DFT results

## Na2MgSiS4 (I-42m)
r2SCAN+rVV10 results
density: 2.39 g/cm³
energy above competing phases: 35 meV/atom
cohesive energy: 3.93 eV/atom

## Sr29Ac2O32 (C2/m)
DFT (r2SCAN) results
density: 5.24 g/cm³
energy above competing phases: 31 meV/atom
cohesive energy: 5.38 eV/atom

## NaNb₈In (P4/nmm, #129)
r2SCAN+rVV10 results
density: 7.47 g/cm³
energy above competing phases: 41 meV/atom
cohesive energy: 5.80 eV/atom
states at Fermi level: 1.07 per eV per atom

## CuGeAsS (Pca2₁, #29)
DFT (r2SCAN) results
density: 5.03 g/cm³
energy above competing phases: 21 meV/atom
cohesive energy: 3.64 eV/atom

## ζ-V₂O₅
r2SCAN+U results
density: 3.46 g/cm³
energy above competing phases: 33 meV/atom
expt.: V2O5 (orthorhombic, Pmmn): density 3.36 g/cm³

## CaLa₄O₆ (C2/m, #12)
DFT (r2SCAN) results
density: 5.86 g/cm³
energy above competing phases: 187 meV/atom
cohesive energy: 6.36 eV/atom
states at Fermi level: 0.39 per eV per atom

## KLa₃Te₄ (I4/mmm, #139)
r2SCAN+rVV10 results
density: 5.76 g/cm³
energy above competing phases: 34 meV/atom
cohesive energy: 4.71 eV/atom
states at Fermi level: 0.48 per eV per atom

## Ta₂CS₂ (P321, #150)
r2SCAN+rVV10 results
density: 8.92 g/cm³
energy above competing phases: 9 meV/atom
cohesive energy: 7.20 eV/atom
states at Fermi level: 0.03 per eV per atom

## CoRuAl₂ (P4/mmm, #123)
DFT (r2SCAN) results
density: 7.15 g/cm³
cohesive energy: 5.17 eV/atom
states at Fermi level: 0.48 per eV per atom

## PaCo₅ (F4̄3m, #216)
DFT (r2SCAN) results
density: 10.89 g/cm³
cohesive energy: 5.00 eV/atom
states at Fermi level: 1.61 per eV per atom

## L10 FePt (P4/mmm)
DFT (r2SCAN) results
density: 14.99 g/cm³
energy above competing phases: -49 meV/atom
cohesive energy: 5.50 eV/atom
states at Fermi level: 0.62 per eV per atom
expt.: FePt (tetraferroplatinum, tetragonal, P4/mmm): density 15.16 g/cm³

## Na₂Sr₃NdCuZn₄Si₅ (R3m, #160)
r2SCAN+rVV10 results
density: 4.30 g/cm³
energy above competing phases: 51 meV/atom
states at Fermi level: 0.24 per eV per atom

## La₂MgSi₂ (P4/mbm, #127)
DFT (r2SCAN) results
density: 4.67 g/cm³
energy above competing phases: -53 meV/atom
cohesive energy: 4.51 eV/atom
states at Fermi level: 0.36 per eV per atom

## K₄RuSb₃F₂₄ (Pmmm, #47)
PBE0 results
density: 3.22 g/cm³
energy above competing phases: 5 meV/atom

## Au2Ir3Te9 (Cmcm)
DFT (r2SCAN) results
density: 9.81 g/cm³
energy above competing phases: 150 meV/atom
cohesive energy: 3.60 eV/atom
states at Fermi level: 0.37 per eV per atom

## CeTh₃O₈ (Pm3̄m, #221)
DFT (r2SCAN) results
density: 9.30 g/cm³
energy above competing phases: 7 meV/atom
cohesive energy: 7.78 eV/atom